Calculated properties

formula; symmetry; case; functional; result
orthorhombic Co2NiGe2; Pmma; -; r2SCAN meta-GGA; cell volume per atom 12.3 Å^3/atom
triclinic Hf7SiO16; P1; (0 1 1) face; r2SCAN meta-GGA; surface energy σ 1.29 J m⁻²
orthorhombic ScOBr; Pmmn; -; HSE06 hybrid DFT; calculated band gap Eg 4.81 eV
Na3Sr4Al5; P63/mmc; face: (0 0 1); a learned potential, on slabs that it relaxed and DFT didn't; "average surface energy of the equilibrium crystal shape from slabs relaxed with a machine-learned potential rather than DFT 0.42 J m⁻²; surface area share of the dominant form in the equilibrium morphology (slabs relaxed by ML potential, not DFT) 48 %; flatness of the Wulff polyhedron based on surface slabs relaxed only with a machine-learned force field 2.06; Wulff shape elongation (MLIP-relaxed slabs, no DFT relaxation) 1; Wulff shape sphericity (MLIP-relaxed slabs, no DFT relaxation) 0.85; {001} contribution to the surface area of the equilibrium crystal shape (ECS), from slabs optimized with an ML potential rather than DFT 48.3 %"
hexagonal CsMnF3; P63/mmc; neutral Mn vacancy; r2SCAN+U; ΔM_tot per vacancy 3 μB
Ag7CuCd16Al8S32; I-42m; -; r2SCANh; cell volume per atom 23.0 Å^3/atom
cubic Zr6ZnGa; Pm-3; (2 1 1) face; r2SCAN meta-GGA; E_vac − EF 3.64 eV
cubic NaBa4B3N6; Im-3m; -; r2SCAN, of the electrons alone, at long wavelengths; "refractive index 2.010; optical anisotropy Δn 0.000"
tetragonal Co8Ga; I4/mmm; H(i) defect; r2SCAN meta-GGA; "binding energy for single-H insertion -0.33 eV; relaxation volume of one H interstitial 2.2 Å^3; change in total magnetic moment of the cell on adding one H atom -0.23 μB; drop in the cell's total magnetization with one H atom added 0.23 μB"
BaHf7AsO16; P1; -; r2SCAN0; heat of formation -3.50 eV atom⁻¹
monoclinic ordered Sn0.5Ge0.5Te; Pm; -; r2SCAN+rVV10; heat of formation -0.14 eV atom⁻¹
rhombohedral LuPt2Cu3; R3m; -; RPA on RPBE's orbitals, for r2SCAN+rVV10's lowest face; RPA surface energy 1.75 J m⁻²
MgHf3O; Cmcm; -; r2SCAN meta-GGA; heat of formation -1.02 eV atom⁻¹
rhombohedral Ti2In2N; R-3m; -; r2SCAN, quasi-harmonic to first order; thermal expansion coefficient along the c axis at 300 K calculated with r2SCAN 12.7 10⁻⁶/K
hexagonal Cr4OsGaC2; P-6m2; -; DFT (PBEsol); cell volume per atom 10.6 Å^3/atom
hexagonal ScMoGe; P-62m; -; r2SCAN meta-GGA; K0 142 GPa
tetragonal ordered In0.5Al0.5P; P-4m2; Zn(Al) defect; the study of a defect (r2SCAN, against HSE06's band edges); ΔEf of the defect at midgap under optimal growth conditions for its formation -0.01 eV
tetragonal BaAgSF; P4/nmm; -; r2SCAN meta-GGA; K0 58 GPa
TaRu3; Pm-3m; dilute Cd solute; r2SCAN meta-GGA; "enthalpy of solution of Cd 0.72 eV; solution energy of Cd referenced to its chemical potential at saturation 0.81 eV; change in crystal volume on incorporating a single cadmium impurity 4.6 Å^3"
Co5Al3; Cmmm; (001) surface; r2SCAN meta-GGA; surface energy σ 2.33 J m⁻²
monoclinic Sc2Ta2C3; C2/m; -; r2SCAN meta-GGA; "elongation of the Wulff shape 1.1; equilibrium morphology flatness 1.05; area fraction of the dominant facet family in the Wulff shape 62 %; Wulff-shape surface energy Σγ_hkl A_hkl/ΣA_hkl 1.895 J m⁻²; energy of formation for a particle 5 nanometres in size -0.499 eV atom⁻¹; sphericity of the Wulff shape 0.83"
orthorhombic SO2; Aea2; (1 0 1) face; r2SCAN+rVV10; surface energy σ 0.24 J m⁻²
SrAl2Se4; Cccm; -; r2SCAN meta-GGA; K0 34 GPa
orthorhombic RuB4; Pnnm; -; r2SCAN+rVV10; K0 276 GPa